Formula; Symmetry; Case; Method; Remark; Energy of substitution [eV]
In4Ga4As3Sb5; P1; P substituting for As (site 2 of 2), 1 in 6; TM; doubtful: it includes the strain energy of another functional's geometry; 0.03
alpha-P3N5; C2/c, monoclinic; nitrogen-site arsenic (As_N) (site 2 of 3), substitution level 1/20; DFT-r2SCAN; -; 3.87
AgAlTe2; I-42d; Be substituting for Ag, 1 in 10; SevenNet-l3i5 (machine-learned potential); -; 0.02
SnGe7Se3Te5; Pm, monoclinic; tellurium-site phosphorus (P_Te) (site 2 of 5), substitution level 1/10; DFT-r2SCAN; -; 0.58
Y2VO5 (yttrium vanadium oxide); C2/c, monoclinic; oxygen-site nitrogen (N_O) (site 2 of 5), substitution level 1/20; r²SCAN+D3(BJ); -; 2.62
TiZr2GeO8; I-4, tetragonal; germanium-site aluminum (Al_Ge), substitution level 1/4; PET-OMat-S (machine-learned potential); -; -2.01
Cu2InAlSe4 (copper indium aluminum selenide); I-42m, tetragonal; indium-site cadmium (Cd_In), substitution level 1/4; DFT-r2SCAN; -; 0.31
perovskite ZnGeO3; Pnma, orthorhombic; zinc-site indium (In_Zn), substitution level 1/8; r²SCAN+D3(BJ)-ATM+SOC; doubtful; 1.47
RuRh2Al3; P4/mmm; Zn substituting for Al (8-fold site), 1 in 12; GAM; doubtful: it includes the strain energy of another functional's geometry; 1.16
Pd5HgP (palladium mercury phosphide); P4/mmm, tetragonal; mercury-site gold (Au_Hg), substitution level 1/4; PET-MAD-S 1.6 (machine-learned potential); -; 0.59
BaRh2SnAs (barium rhodium tin arsenide); I4mm, tetragonal; arsenic-site phosphorus (P_As), substitution level 1/5; DFT-HSE06; -; -0.51
Zr2GaC; R3m; In substituting for Ga, 1 in 7; r²SCAN+SOC; -; 0.11
In2AgSbTe2; Cm, monoclinic; indium-site zinc (Zn_In), substitution level 1/12; DFT-PBEsol; -; 0.07
Y-Ag-Al compound YAg2Al; Fm-3m, cubic; silver-site zinc (Zn_Ag), substitution level 1/32; r²SCAN+D3(BJ)+SOC; doubtful; -0.32
CdHgZn2S4; P-42m; Ag substituting for Zn, 1 in 8; DFT-PBEsol; -; 2.12
Ca3Pd9B2Ge; P-3; Cd substituting for Ca (12-fold site), 1 in 9; DFT-HSE06; -; 1.03
Ca-Pt-Pd-Sn compound Ca2PtPdSn4; Amm2, orthorhombic; palladium-site silver (Ag_Pd), substitution level 1/4; DFT-r2SCAN; -; 1.42
Ti-Nb-Ru compound TiNbRu2; P4/mmm, tetragonal; niobium-site tantalum (Ta_Nb), substitution level 1/8; DFT-PBEsol; -; -0.25
Pd-Au compound PdAu; R-3m, rhombohedral; gold-site silver (Ag_Au), substitution level 1/16; DFT-r2SCAN; doubtful; -0.10
LaGaAl; P63/mmc; Ge substituting for Ga, 1 in 8; DFT-PBEsol; -; -0.53
ZrSi2 (zirconium silicide); C2/c, monoclinic; zirconium-site indium (In_Zr), substitution level 1/10; DFT-PBEsol; -; 5.08
Mn-Al compound MnAl; Pm-3m, cubic; manganese-site indium (In_Mn), substitution level 1/16; PET-OMat-S (machine-learned potential); -; 2.42
1T-VS2; -; sulfur-site bromine (Br_S), substitution level 1/18; HSE06+D3(BJ); doubtful: it includes the strain energy of another functional's geometry; -0.57
Y-Pt-Ga compound Y6Pt13Ga4; Im-3m, cubic; platinum-site iridium (Ir_Pt) (6-fold site), substitution level 1/26; r²SCAN+SOC; doubtful: it includes the strain energy of another functional's geometry; 0.75
rocksalt InTe; -; indium-site silver (Ag_In), substitution level 1/16; DFT-HSE06; doubtful: it includes the strain energy of another functional's geometry; 0.05
SrRhCoSi2; I-4m2; Sn substituting for Si, 1 in 10; vdW-DF3-opt2; doubtful: it includes the strain energy of another functional's geometry; 1.01
InSiTe3; P-31m, trigonal; indium-site lutetium (Lu_In), substitution level 1/6; HSE06+D3(BJ); doubtful: it includes the strain energy of another functional's geometry; -2.92
TiZr2CN2; P3m1, trigonal; zirconium-site tin (Sn_Zr) (next to 3 C and 3 N), substitution level 1/8; vdW-DF-cx; doubtful: it includes the strain energy of another functional's geometry; 6.15
CaP2N4; Cc; Sb substituting for P (site 2 of 2), 1 in 8; DFT-HSE06; -; 4.28
FePt3; P4/mmm; Pd substituting for Pt (site 1 of 2), 1 in 24; DFT-HSE06; doubtful: it includes the strain energy of another functional's geometry; 0.18
Hf4TiS10 (hafnium titanium sulfide); P-3m1, trigonal; titanium-site antimony (Sb_Ti), substitution level 1/4; rVV10; -; 3.40
Hf-V-Zn compound Hf3VZn8; Cm, monoclinic; zinc-site aluminum (Al_Zn) (site 2 of 4), substitution level 1/24; SevenNet-0 (machine-learned potential); -; -0.45